DFT results

| compound | symmetry | case | functional | remark | result | measured |
|---|---|---|---|---|---|---|
| RhCo | R-3m | +1.5% biaxial strain in the (0001) plane | DFT-PBE | - | atomic volume 13 Å³/atom | - |
| monoclinic Y2GeSiO7 | No. 8 | -1% uniaxial strain along [001] | HSE06@PBE | - | calculated smallest direct gap 6.158 eV | - |
| wurtzite InN | P63mc | +3.6% shear strain between [0001] and [1-100] | DFT-PBEsol | - | nearest-neighbor distance averaged over all atoms 2.154 Å; shortest In–neighbor distance in the first coordination shell 2.154 Å; first-shell In bond distance (max.) 2.166 Å | - |
| wurtzite boron nitride | - | - | non-SCC DFTB+LJ (tight binding) | - | calculated energy band gap 9.4 eV | BN (h-BN, P63/mmc): band gap = 5.9 eV (approximate) |
| trigonal HfW2CN2 | No. 156 | on the lattice of HfNb2CN2 | optB88-vdW | - | calculated energy band gap 0.0 eV | - |
| orthorhombic Y3ScIn2N6 | No. 47 | +2% biaxial strain in the (001) plane | PET-OMAD-S (machine-learned potential) | - | ΔE vs. the undeformed cell 11.51 meV per atom; average in-plane normal stress (+ tensile, − compressive) 6.814 GPa | - |
| orthorhombic TaNbN2 | No. 44 | +1.6% biaxial strain in the (001) plane | PET-OMat-S (machine-learned potential) | - | ΔE vs. the undeformed cell 12.66 meV per atom; average in-plane normal stress (+ tensile, − compressive) 11.16 GPa | - |
| inverse spinel MgGa2O4 | Imma | - | GFN1-xTB (tight binding) | - | shear modulus (VRH average) 57.46 GPa; Young's modulus (Voigt–Reuss–Hill average) 148.6 GPa; Poisson's ratio (Voigt–Reuss–Hill average) 0.293; polycrystalline P-wave velocity 6.209 km s⁻¹; transverse acoustic velocity v_T in polycrystalline form 3.360 km s⁻¹; elastic Debye temperature θ_D 508.0 K | - |
| tetragonal BaSnZr2O6 | No. 123 | - | DFT-PBEsol | - | atomic volume 14 Å³/atom | - |
| orthorhombic KInHf2Se6 | No. 38 | at 4 GPa | LAK | - | density of electronic states g(E) within roughly 0.2 eV on either side of the Fermi level 0.128 states/eV per atom | - |
| Ti3Mo3Al2C4 | P3m1 | -2% biaxial strain in the (10-10) plane | PET-OMat-S (machine-learned potential) | - | atomic volume 12 Å³/atom | - |
| CoCuAl2 | Cmmm | - | DFT-PBE | doubtful: it includes the strain energy of another functional's geometry | formation enthalpy -0.2 eV/atom | - |